At the transition-state theory on r²SCAN+rVV10 level, tris(tert-butoxy)(hydroxy)silane adsorbed on bare W(110) surface (cell footprint 1.13 nm², gas pressure set to 10 Pa) (remark: crowded by its periodic images; the adsorbed molecule has a nearly broken bond) shows a log10 of the equilibrium fractional coverage by the intact molecule, ignoring reactions (250 °C) of 0.0.
According to r²SCAN+rVV10, a free-standing (001) film of 6 cation layers cut from polar orthorhombic (Pca21) ZrO2 (polar axis c, 1×2 cell, with 3 × (F⁻ added on the positive face and O replaced by F on the negative face) per 53 Å² cell) (remark: not checked against measurements; the k-mesh can miss a band edge) has an ionisation energy (polarization's positive face) of 7.27 eV, an ionisation energy (polarization's negative face) of 7.57 eV, an electron affinity (polarization's positive face) of 3.17 eV, an electron affinity (polarization's negative face) of 3.47 eV and a calculated band gap (counting any surface states) of 4.10 eV.